DFT results

When c-BN is calculated with rev-vdW-DF2, the structural energy difference relative to the P63/mmc form is -7.99 meV/atom.

When Hf1 N1 in F-43m is calculated with DFT (PBE) (remark: doubtful: it includes the strain energy of another functional's geometry), the structural energy difference relative to the P63/mmc form is 244.3 meV/atom.